Calculations on the wet-chemical oxidation of silicon by an aqueous NH3/H2O2 mixture as modeled at the Si-Si bond of the SiHF2-SiH3 cluster (3 additional explicit water molecules, 1 M preassociated etchant, stepwise oxidation) with ωB97M-V/SMD//B3LYP-D4 (remark: this method missed its lab check; the change with temperature is unreliable) yield a largest free energy barrier at 80 °C measured from the reactants or any preceding minimum of 37.1 kJ/mol and a log10 k (Eyring, per bond, k in s⁻¹, 80 °C, 1 M preassociated etchant) of 7.4. Calculations on hydrolytic cleavage of the tungsten–oxygen bond of the WO3 model compound WO2(OH)-OWO2OH facilitated by aqueous NH3 (1 M etchant, +3 explicit H2O, hydrolytic cleavage) with ωB97M-V/SMD//B3LYP-D4 (remark: this method missed its lab check; the change with temperature is unreliable; the vibrations don't confirm a saddle; the metal has fewer neighbors than in many solids, so may react far more easily than its film; the metal may hold too few waters; ωB97M-V's barriers on metals are below measured ones; forms with a further bridge, which can be much lower, were left out) yield a largest free energy barrier at 80 °C measured from the reactants or any preceding minimum of 44.6 kJ/mol and a log10(k_Eyring/s⁻¹) per bond at 80 °C with 1 mol/L etchant of 6.3. With ωB97M-V/SMD//B3LYP-D4, we obtain for the aqueous cleavage of the Mo-N bond of MoO2(OH)-NHMoO2OH (a cluster model of the oxidised surface of a nitride of Mo) by HF (3 further explicit waters, etchant at 1 mol/L, a path on which the metal first binds the new group) (remark: this method missed its lab check; the change with temperature is unreliable; the metal has fewer neighbors than in many solids, so may react far more easily than its film; the metal may hold too few waters; ωB97M-V's barriers on metals are below measured ones; forms with a further bridge, which can be much lower, were left out) a largest free energy barrier at 80 °C measured from the reactants or any preceding minimum of 20.6 kJ/mol and a log10(k_Eyring/s⁻¹) per bond at 80 °C with 1 mol/L etchant of 9.8. With ωB97M-V/SMD//B3LYP-D4, we obtain for the aqueous cleavage of the Si-N bond of Si(NHSiH3)2(NH2)-NH2 (a cluster model of silicon nitride) by the HO2⁻ anion with its O-O bond intact (associative attack at 1 molar etchant, with 3 more water molecules included explicitly) (remark: this method missed its lab check; the change with temperature is unreliable; ωB97M-V's Si-N barriers are far below those from measured etch rates) a largest free energy barrier at 80 °C measured from the reactants or any preceding minimum of 48.3 kJ/mol and a log10(k_Eyring/s⁻¹) per bond at 80 °C with 1 mol/L etchant of 5.7. Calculations on the aqueous cleavage of the Y-O bond of Y(OH)2(H2O)-OY(OH)2(H2O) (a cluster model of Y2O3) by HF2⁻ (3 further explicit waters, etchant at 1 mol/L, a path on which the metal first binds the new group) with ωB97M-V/SMD//B3LYP-D4 (remark: this method missed its lab check; the change with temperature is unreliable; the metal has fewer neighbors than in many solids, so may react far more easily than its film; the metal may hold too few waters; ωB97M-V's barriers on metals are below measured ones; forms with a further bridge, which can be much lower, were left out) yield a largest free energy barrier at 80 °C measured from the reactants or any preceding minimum of 40.7 kJ/mol and a log10(k_Eyring/s⁻¹) per bond at 80 °C with 1 mol/L etchant of 6.8. With ωB97M-V/SMD//B3LYP-D4, we obtain for the cleavage of the Hf–O bond by aqueous HF2⁻ in the Hf(OH)3-OHf(OH)3 cluster model of HfO2 (3 additional explicit H₂O, etchant at 1 mol L⁻¹, path starting with binding of the new group at the metal center) (remark: this method missed its lab check; the change with temperature is unreliable; the metal has fewer neighbors than in many solids, so may react far more easily than its film; the metal may hold too few waters; ωB97M-V's barriers on metals are below measured ones; forms with a further bridge, which can be much lower, were left out) a largest free energy barrier at 80 °C measured from the reactants or any preceding minimum of 60.4 kJ/mol and a log10(k_Eyring/s⁻¹) per bond at 80 °C with 1 mol/L etchant of 3.9. With ωB97M-V/SMD//B3LYP-D4, we obtain for the aqueous cleavage of the Si-O bond of Si(CH3)(OH)2-OH (a cluster model of a low-k organosilicate) by OH⁻ (associative attack at 1 molar etchant, with 3 more water molecules included explicitly) (remark: this method missed its lab check; the change with temperature is unreliable) a largest free energy barrier at 80 °C measured from the reactants or any preceding minimum of 59.9 kJ/mol and a log10(k_Eyring/s⁻¹) per bond at 80 °C with 1 mol/L etchant of 4.0. With ωB97M-V/SMD//B3LYP-D4, we obtain for the Si–Si bond-breaking reaction of NH4⁺/F⁻ with SiH(OH)2-SiH3, a cluster model for silicon, in water (1 M pre-complexed etchant, +3 explicit H2O, associative route) (remark: this method missed its lab check; the change with temperature is unreliable) a largest free energy barrier at 80 °C measured from the reactants or any preceding minimum of 55.7 kJ/mol and a log10 k (Eyring, per bond, k in s⁻¹, 80 °C, 1 M preassociated etchant) of 4.6. Calculations on the aqueous cleavage of the Si-C bond of SiF3-C≡CH (a cluster model of a low-k film, as made or after a plasma) by acid hydrolysis with H3O⁺ (associative attack at 1 molar etchant, with 3 more water molecules included explicitly) with ωB97M-V/SMD//B3LYP-D4 (remark: this method missed its lab check; the change with temperature is unreliable; probably too high, as the hydronium must stay beside the bond) yield a largest free energy barrier at 80 °C measured from the reactants or any preceding minimum of 137.2 kJ/mol, a log10(k_Eyring/s⁻¹) per bond at 80 °C with 1 mol/L etchant of -7.4, a largest free energy barrier at 160 °C measured from the reactants or any preceding minimum of 153.5 kJ/mol and a log10(k_Eyring/s⁻¹) per bond at 160 °C with 1 mol/L etchant of -5.5. Calculations on the cleavage of the Si-N bond in Si(NH2)3-NHSiH3 (Si3N4 cluster model) by aqueous HF in the presence of H3PO4 (1 M pre-complexed etchant, +3 explicit H2O, associative route) with ωB97M-V/SMD//B3LYP-D4 (remark: this method missed its lab check; the change with temperature is unreliable; probably overstates the barrier, as another protonated group would leave first; a deeper minimum may come first, from which it would be higher; ωB97M-V's Si-N barriers are far below those from measured etch rates) yield a largest free energy barrier at 80 °C measured from the reactants or any preceding minimum of 51.0 kJ/mol, a log10 k (Eyring, per bond, k in s⁻¹, 80 °C, 1 M preassociated etchant) of 5.3, a largest free energy barrier at 160 °C measured from the reactants or any preceding minimum of 51.7 kJ/mol and a log10 k (Eyring, per bond, k in s⁻¹, 160 °C, 1 M preassociated etchant) of 6.7. With ωB97M-V/SMD//B3LYP-D4, we obtain for hydrolysis by water of the Si-Si bond of SiH3-SiH3 in aqueous solution (cluster model of silicon) (direct mechanism in pure water, no adduct, 2 extra explicit H2O) (remark: this method missed its lab check; the change with temperature is unreliable) a largest free energy barrier at 80 °C measured from the reactants or any preceding minimum of 153.8 kJ/mol, a log10 of the Eyring rate constant per bond (s⁻¹) in pure water at 80 °C of -9.9, a largest free energy barrier at 160 °C measured from the reactants or any preceding minimum of 165.9 kJ/mol and a log10 of the Eyring rate constant per bond (s⁻¹) in pure water at 160 °C of -7.1. Calculations on neutral Zn–Se bond hydrolysis in Zn(OH)(H2O)2–SeH (ZnSe cluster model) in water (microsolvated by 3 additional waters, hydrolysis in pure water) with ωB97M-V/SMD//B3LYP-D4 (remark: this method missed its lab check; the change with temperature is unreliable; the metal has fewer neighbors than in many solids, so may react far more easily than its film; the metal may hold too few waters; ωB97M-V's barriers on metals are below measured ones) yield a largest free energy barrier at 80 °C measured from the reactants or any preceding minimum of 52.9 kJ/mol, a log10 of the Eyring rate constant per bond (s⁻¹) in pure water at 80 °C of 5.0, a largest free energy barrier at 160 °C measured from the reactants or any preceding minimum of 68.1 kJ/mol and a log10 of the Eyring rate constant per bond (s⁻¹) in pure water at 160 °C of 4.7. Calculations on neutral Si–Ge bond hydrolysis in Si(OH)3–Ge(GeH3)3 (SiGe cluster model) in water (associative reaction in pure water with 3 more waters included explicitly) with ωB97M-V/SMD//B3LYP-D4 (remark: this method missed its lab check; the change with temperature is unreliable; ωB97M-V's barriers for Ge and SiGe are far above those from measured etch rates) yield a largest free energy barrier at 80 °C measured from the reactants or any preceding minimum of 70.9 kJ/mol, a log10 of the Eyring rate constant per bond (s⁻¹) in pure water at 80 °C of 2.4, a largest free energy barrier at 160 °C measured from the reactants or any preceding minimum of 85.6 kJ/mol and a log10 of the Eyring rate constant per bond (s⁻¹) in pure water at 160 °C of 2.6. With ωB97M-V/SMD//B3LYP-D4, we obtain for the reaction of HF with SiF3–NHSi(CH3)3 (model compound for SiCN) that cleaves the Si–N linkage in aqueous solution (associative attack at 1 molar etchant, with 3 more water molecules included explicitly) (remark: this method missed its lab check; the change with temperature is unreliable; ωB97M-V's Si-N barriers are far below those from measured etch rates) a largest free energy barrier at 80 °C measured from the reactants or any preceding minimum of 67.2 kJ/mol and a log10(k_Eyring/s⁻¹) per bond at 80 °C with 1 mol/L etchant of 2.9. With ωB97M-V/SMD//B3LYP-D4, we obtain for the reaction of HF with In(OH)2(H2O)–PH2 (model compound for InP) that cleaves the In–P linkage in aqueous solution (6 additional explicit H₂O, etchant at 1 mol L⁻¹, path starting with binding of the new group at the metal center) (remark: this method missed its lab check; the change with temperature is unreliable; the metal has fewer neighbors than in many solids, so may react far more easily than its film; the metal may hold too few waters; ωB97M-V's barriers on metals are below measured ones) an activation free energy at 80 °C (largest rise from the reactants or any earlier minimum, on or off the pathway) of 92.1 kJ/mol and a log10(k_Eyring/s⁻¹) per bond at 80 °C with 1 mol/L etchant of -0.8.